DFT results

Formula	System	Functional	Remark	Transition-state energy (relative to the free gas and the empty glass) [eV]	Activation barrier (from the molecule's lowest state beside the bond) [eV]
borosilicate glass with four B to 15 Si (modelled as Si30B8O72)	reaction Si-O + HCl → Si-Cl + H-O of one molecule with one Si-O bond, at one 1.62 Å bond picked as typical, with the attacked Si bonded to 4 O, and the leaving O to 2 Si at an angle of 151° to the bond	PBE0-D3(BJ) on r²SCAN+rVV10 geometries	barely checked against measurements; the glass is a bond-switching model; probably about 0.2 eV too low, to judge by coupled cluster on molecules	1.56	2.02